Q: What does HSE06 on r2SCAN geometries give for an O atom (bonded to 2 In and 2 Zn; 2.56 Å from the defect) at interstitial H (charge -1; as H on metal; nearest metals Zn at 1.6 Å, Zn at 1.7 Å, Ga at 2.7 Å, Zn at 3.1 Å and In at 3.1 Å) in low-density a-InGaZnO4 model with ρ = 5.24 g·cm⁻³ (remark: such values missed their lab check; a learned potential made the glass; usually not the lowest form at this charge; the sign means little, as η is near 1)?
A: The quadrupole coupling C_Q of ¹⁷O is -2.31 MHz.